DFT results

formula; space group; system; theory; VBM depth below vacuum [eV]
tetragonal hafnium titanium nickel antimonide (HfTi2Ni4Sb4); I-42m, tetragonal; (001)-oriented surface, terminated by HfSb2 over 2 Ni, from the bulk band edges; HSE06; 4.90
Tutton salt Rb2Mn(SO4)2·6H2O(10-2) slab; -; terminated by H over H and H, from the bulk band edges; HSE06; 5.83
monoclinic CuCo(PO4)2(010) slab; P2_1/m, monoclinic; terminated by O over O and CuCoP2O4, from the bulk band edges; r2SCAN; 8.12
karrooite (magnesium dititanate); Cmcm, orthorhombic; (100)-oriented surface, terminated by MgTi2O5 over MgTi2O5, from the bulk band edges; HSE06; 7.72